Calculated properties

Ni6TiSi2Ge2 (space group Amm2) by LDA (remark: doubtful: it includes the strain energy of another functional's geometry) => energy of mixing ΔE_mix (reference states: Ni6TiGe4 and Ni6TiSi4, both in space group P-6m2) -12.93 meV atom⁻¹
Ba2PtPdGa6 (space group R-3m) by r2SCAN => a 6.584 Å, cell length c 17.91 Å
Mg2Y3CrS8 (space group R-3m), Br substituting for S (next to 1 Mg and 3 Y), 1-in-16 replacement by r2SCAN => net spin magnetisation per cell 7 μ_B, highest spin moment of any atom 3.397 μ_B
RhPdAs(100) (space group P4/nmm), film thickness 3.9 Å by HSE06 => density of states N(E) averaged over approximately E_F ± 0.2 eV 0.312 states/eV per atom
Sc4CN (space group P2/m) by r2SCAN => a 5.597 Å, unit-cell edge length b 3.251 Å, cell length c 5.649 Å
Ti4AuZnC2 (space group P-6m2) by HISS => calculated VBM–CBM gap 0.0 eV
Sc4GeO8(100) (space group C2/m), film thickness 10.1 Å by r2SCAN+D3(BJ)-ATM => IP 8.6 eV
PtAu4(101) (space group I4/m), film thickness 10.3 Å by BEEF-vdW => density of states N(E) averaged over approximately E_F ± 0.2 eV 0.322 states/eV per atom